Simulation summary

amorphous AlOF, ligand transfer F* + SiCl(CH3)3 → Cl* + SiF(CH3)3, which hands Cl to a top Al atom (originally bonded to 4 F and 2 O), 1.39 nm² cell
functional: r2SCAN+rVV10
remark: not checked against measurements; one site of one small amorphous model; the starting site has a lower form
lowest bound-state energy found, referenced to the separated reactants: -1.56 eV
reaction energy from the most strongly bound state found to the separated products: 1.49 eV

ScF3(100) at its fivefold site, ligand transfer F* + SiHCl(CH3)2 → Cl* + SiHF(CH3)2, which hands Cl to a top Sc atom (originally bonded to 5 F), 1.62 nm² cell
functional: r2SCAN+rVV10
remark: not checked against measurements
lowest bound-state energy found, referenced to the separated reactants: -1.60 eV
reaction energy from the most strongly bound state found to the separated products: 1.25 eV